Crystal	Symmetry	Case	Functional	Remark	Result
amorphous Si3N4 with 4.3 NH2 and 4.3 NH per nm²	-	reaction butanal → C4H8O* (in which the surface's Si-N bond parts), 1.16 nm² cell, gas at 10 Pa	transition-state theory on r²SCAN+rVV10	this method missed its lab check on sticking probabilities; its edge-sharing tetrahedra may be unusually reactive; one patch of a glass that a learned potential made; the slab has a lower form	Arrhenius activation energy for reaction from the adsorbed state (250 °C) 0.81 eV; log10 of the pre-exponential factor for the reaction from the adsorbed state in s⁻¹ at 250 °C 11.2; log10 of the forward rate constant from the adsorbed state (s⁻¹) at 250 °C 3.4; log10(k<sub>rev</sub>/s⁻¹) at 250 °C -3.1; log10 of the gross forward rate per site in s⁻¹ at 250 °C, not corrected for the reverse reaction -3.4
Si at the bcc Mo Σ9 (221)[1-10] symmetric tilt GB	-	Mo substitutional site, 0.8 Å off the boundary plane, 1 solute/0.89 nm²	r2SCAN meta-GGA	this method missed its lab check	energy change on moving the solute from a substitutional site in bulk Mo to the segregation site -0.70 eV
gas-phase reaction Nb(OEt)5 → NbH(OEt)4 + MeCHO	-	-	ωB97M(2)//PBE0-D3(BJ)	not checked against measurements	ΔH_298K for the reaction 187.9 kJ/mol
PH<sub>3</sub> on (110)-oriented tetragonal MoSi<sub>2</sub> with a mixed Mo/Si terminating layer	-	-	optB88-vdW//rev-vdW-DF2	the same calculation in rev-vdW-DF2 missed its lab check	adsorption energy, with more negative values meaning stronger binding -1.52 eV
pristine (0001) facet of α-phase Al<sub>2</sub>O<sub>3</sub>	-	C atom (bonded to 3 H and C; C-C 1.48 Å) of intact adsorbed acetone, θ = 0.73 nm⁻²	PBEsol ΔSCF on r²SCAN+rVV10 geometries	-	C 1s core ionization energy (relative to the vacuum level of the surface with no adsorbate, calibrated using one experimental peak) 290.83 eV
N in place of one Rh atom 1.8 Å below the Rh(100) surface	-	N relaxes off the site	RPBE on rescaled rev-vdW-DF2 geometries	the same calculation in rev-vdW-DF2 missed its lab check on pure metals	formation energy of substitutional N at the Rh site relative to NH<sub>3</sub>(g) − 3/2 H<sub>2</sub>(g) and Rh(s) 1.73 eV; energy change on moving the impurity to this site from an equivalent site 3.7 Å below the surface -2.02 eV
InGaZnO<sub>4</sub> (amorphous, 6.9 surface OH per nm²)	-	Si atom (in SiH2; bonded to 2 H, and to 2 O of the surface) of reacted SiH2I2 (split into SiH2 (on O), I (on Zn) and I (on In)), θ = 0.86 nm⁻²	HSE06 ΔSCF on r²SCAN+rVV10 geometries	its lab check passed, but had no case like this; one small patch, and a learned potential made the glass; the surface is metastable, as it has a lower form; other products may be lower	Si 2p3/2 core ionization energy (relative to the vacuum level of the surface with no adsorbate, calibrated using one experimental peak) 105.97 eV
Si0.5Ge0.5(100), with OH on each dimer's Si and H on its Ge, on alternate sides of the row	-	reaction OH* + BuSH → SBu* + H2O (BuSH = butanethiol), surface cell area 1.22 nm²	ωB97M-V//r²SCAN+rVV10	not checked against measurements; one random arrangement of the alloy	energy of the adsorbed products relative to the separated reactants -0.58 eV; reaction energy between isolated reactants and isolated products -0.06 eV; reaction energy from the separated reactants to the separated products, with the surface annealed -0.18 eV; energy required to desorb the gaseous product 0.52 eV
sinoite (Si<sub>2</sub>N<sub>2</sub>O)	-	O<sub>N</sub>, charge 0, spin 1/2, about C1 symmetry, nucleus: N with 3 Si at 1.73 to 1.74 Å, 2.67 Å from the atom with the most spin	PBEsol on HSE06 geometries	this charge is never the stable one	isotropic part of the nitrogen-14 hyperfine tensor 8.08 MHz; b(¹⁴N) in A∥ = a + 2b 2.50 MHz; ¹⁴N nuclear quadrupole coupling constant -1.81 MHz; integrated spin magnetization in the atom's Voronoi volume 0.059 electrons
diamond cubic Si	-	O<sub>i</sub>–Zn<sub>Si</sub> pair, charge -1, spin 1/2, about Cs symmetry, nucleus: Si with 1 O at 1.63 Å, 2 Si at 2.32 Å and 1 Zn at 2.48 Å, with the most spin	r²SCAN on HSE06 geometries	-	integrated spin magnetization in the atom's Voronoi volume 0.256 electrons
gas-phase reaction Al(CH3CH(CH3)O)(CH3)2 + Si(CH3)(OSiH3)3 → Al(CH3)3 + Si(OSiH3)3(OCH(CH3)2)	-	second reactant: a molecular model of a methyl; surface modeled: a low-k organosilicate	ωB97X-D3(BJ)	another of the model's groups binds in the highest saddle, which may lie too low	entropy of the singlet transition state relative to the separated reactants at 298 K and 1 bar -250.5 J/(mol K); zero-point vibrational energy contribution to the enthalpy of activation from separated reactants along the singlet path 9.5 kJ/mol
CH<sub>3</sub> on the mixed aluminum/scandium-terminated Al<sub>3</sub>Sc (111) surface	-	-	detailed balance with unit sticking on rev-vdW-DF2	this method missed its lab check on binding energies	base-10 logarithm of the desorption rate constant in s⁻¹ at 200 °C -5.7; base-10 logarithm of the desorption rate constant in s⁻¹ at 300 °C -1.9; base-10 logarithm of the desorption rate constant in s⁻¹ at 400 °C 0.8
RuAl(110) slab, initially bare, with N surface coverage of 4.0 atoms per square nanometre	-	1.00 nm² supercell	r²SCAN+rVV10	r2SCAN+rVV10's magnetism here may be an artefact	number of back bonds broken in the simulation cell 0.0
SiH3N(CH3)2 adsorbed on Si-terminated IrSi(011) (axes b < a < c) precovered with 3.8 PF3 per nm²	-	supercell area of 1.57 nm²	r²SCAN+rVV10//rev-vdW-DF2	the same calculation in rev-vdW-DF2 missed its lab check on clean surfaces; a pose with a barely broken bond is lower; an adsorbed state may be short-lived; it may split as it lands	change in adsorption energy relative to the clean surface (positive = weaker binding) 0.83 eV
a free-standing (101) film of 8 cation layers cut from polar orthorhombic (Pca21) Hf0.5Zr0.5O2	-	polar axis c, Hf and Zr in alternate planes, at +3% biaxial strain, bare	HSE06 on r²SCAN+rVV10 geometries	not checked against measurements; it may have no barrier to the lower form; only metastable; the k-mesh can miss a band edge	ionization potential of the positively poled surface 5.92 eV; ionisation energy at the polarisation's negative face 7.07 eV; EA (positive polar face) 1.49 eV; EA (negative polar face) 2.64 eV; computed electronic band gap (counting any surface states) 4.43 eV
Ru2Al3	I4/mmm	randomly placed interstitial O atoms, 6.0 per 100 lattice sites, atoms at rest, averaged over directions	LDA + Kubo-Greenwood on PBEsol geometries	not checked against measurements; over 15% unsure, as the sampled cells differ; a cell changed shape, which a film might not allow	ρ<sub>res</sub> 85.2 uOhm cm; specific residual resistivity of the defects ρ<sub>0</sub>/c 14 μΩ cm per % of sites
amorphous In-Ga mixed oxide with a molar In-to-Ga ratio of 1:1	-	O atom (neighbours Ga at 1.89 Å (which has 5 O), In at 2.02 Å (6 O), In at 2.19 Å (5 O)), sample 1, generated by quenching, no defect introduced, smeared by 1 eV, energy axis anchored to the peak position measured for ZnO	LAK with a full core hole on r²SCAN geometries	not checked against measurements; a learned potential made the glass	maximum cross-section σ<sub>max</sub> of the 1st of 4 O K-edge absorption peaks 1.02 Mb; σ<sub>abs</sub> at O K-edge peak 2 of 4 0.55 Mb; σ<sub>abs</sub> at the 3rd of 4 O K-edge peaks 0.58 Mb; σ<sub>peak</sub> (O K-edge, peak 4 of 4) 0.64 Mb
the gas-phase reaction Mg(hfac)2 → Mg(hfac) + hfac	-	hfac: hexafluoroacetylacetonato	ωB97M-V//PBE0-D3(BJ)	not checked against measurements	bond dissociation enthalpy at 298 K 555.5 kJ/mol; reaction free energy at 298 K and 1 bar 488 kJ/mol; reaction free energy at 500 K and 1 bar 439 kJ/mol; reaction free energy at 700 K and 1 bar 391 kJ/mol
amorphous In-Zn oxide (In:Zn = 1:5)	-	O atom (neighbours Zn at 1.97 Å (which has 4 O), Zn at 2.02 Å (4 O), Zn at 2.04 Å (4 O), Zn at 2.12 Å (3 O); 2.35 Å from the defect) with the most spin in its sphere at an O vacancy holding two H (charge +1; as two H on metals; the missing O was bonded to 4 Zn; nearest metals Zn at 1.8 Å, Zn at 1.9 Å, Zn at 2.3 Å, Zn at 2.4 Å and Zn at 3.1 Å)	HSE06 on r²SCAN geometries	a learned potential made the glass; the structure isn't a minimum in HSE06; this form is never the stable one in HSE06	integrated s spin density within the atom's PAW sphere 0.006 electrons; atomic p spin population (PAW sphere) 0.183 electrons
low-cristobalite SiO<sub>2</sub>(101) with 4.9 single silanol groups per square nanometre	-	reaction O-H* + SiMe3(NC4H8) → O-SiMe2(NC4H8)* + CH4 (first ligand exchange), 1.63 nm² supercell	r²SCAN+rVV10	-	R(H-C) in the transition-state geometry, new bond 1.17 Å; R(Si-O) in the transition-state geometry, new bond 2.96 Å; R(O-H) in the transition-state geometry, bond broken 1.67 Å; R(Si-C) in the transition-state geometry, bond broken 2.23 Å; lower bound on the magnitude of the imaginary frequency at the transition state 118 cm⁻¹
the gas-phase dissociative ionization e⁻ + TaF5(CO) → TaF4(CO)⁺ + F + 2 e⁻	-	-	B2GP-PLYP-D3(BJ)//ωB97X-D3(BJ)	not checked against measurements	0 K thermochemical threshold energy 13.21 eV
gaseous Fe(NO)	-	name: nitrosyliron	B2GP-PLYP-D3(BJ)//ωB97X-D3(BJ)	not checked against measurements; a ground state's spin is unsure	vertical IE 7.38 eV; IE_ad 7.27 eV; vertical EA 1.24 eV; adiabatic electron affinity E<sub>ea</sub> 1.32 eV
monoclinic HfO2	P21/c	C on O's site, on the O site with 3 Hf neighbours at a mean 2.08 Å, net spin 1 μB at charge +5 and 0 μB at charge +4	HSE06 hybrid DFT	it has rearranged away from the named sites; one charge is never the lowest (negative U); one vibration describes it poorly; such values missed their lab check	effective phonon frequency ħΩ for charge state +5 in the +5/+4 configuration coordinate diagram 38 meV; HR factor, q = +4, starting at the q = +5 geometry 67; effective phonon frequency ħΩ for charge state +4 in the +5/+4 configuration coordinate diagram 42 meV
reaction chd* → cyclo[CH2CHCHCHCHCH]* + H* on Ru(0001) precovered with 9.8 O per nm²	-	1.02 nm² cell, chd: 1,3-cyclohexadiene	r²SCAN+rVV10//rev-vdW-DF2	the same calculation in rev-vdW-DF2 missed its lab check on clean surfaces' barriers; the layer rearranges into a higher form than its reference, and a lower one may exist	reaction barrier measured from the adsorbed reactant 0.18 eV